Calculated properties

r2SCAN+rVV10 predicts that a cluster of 3 In atoms on adsorbate-free Si(100) in the p(2×2) buckled-dimer reconstruction (lowest-energy 3D or upright configuration) has a shortest In-In bond length in the cluster of 2.91 Å, a nearest-neighbor distance to a surface Si atom of 2.66 Å, a sum of the Bader charges of the cluster atoms of 0.71 e, a ms of the cluster (Hirshfeld, net) of 0.0 μB and an E_adh, frozen free-cluster reference (positive = bound) of 4.53 eV.
r2SCAN+rVV10 gives In_3 on Mo(110)-(2×1)-O (0.5 ML, threefold hollow sites) (most stable isomer lying flat on the surface) a shortest In-In bond length in the cluster of 3.04 Å, a nearest-neighbor distance to a surface O atom of 2.47 Å, a sum of the Bader charges of the cluster atoms of 1.03 e, a ms of the cluster (Hirshfeld, net) of 0.0 μB and an E_adh, frozen free-cluster reference (positive = bound) of 5.74 eV.
r2SCAN+rVV10 predicts that In cluster with 5 atoms on Ir(111) (most stable isomer lying flat on the surface) has a shortest In-In bond length in the cluster of 3.03 Å, a nearest-neighbor distance to a surface Ir atom of 2.70 Å, a sum of the Bader charges of the cluster atoms of 2.15 e, a ms of the cluster (Hirshfeld, net) of 0.0 μB and an E_adh, frozen free-cluster reference (positive = bound) of 12.59 eV.
r2SCAN+rVV10 gives a supported 4-atom In cluster on adsorbate-free C54-TiSi2(001) (most stable isomer lying flat on the surface) (remark: the thin slab distorts; the surface is metastable, as it has a lower form) a shortest In-In bond length in the cluster of 2.94 Å, a nearest-neighbor distance to a surface Si atom of 2.66 Å, a sum of the Bader charges of the cluster atoms of 0.05 e, a ms of the cluster (Hirshfeld, net) of 0.0 μB and an E_adh, frozen free-cluster reference (positive = bound) of 7.15 eV.